Simulation summary

| Crystal | Space group | Theory | V/N [Å^3/atom] |
|---|---|---|---|
| NaBa2N | P-3m1 | r2SCAN+rVV10 | 36 |
| rhombohedral Mg₂NaRbF₆ | R3, rhombohedral | DFT (PBEsol) | 13 |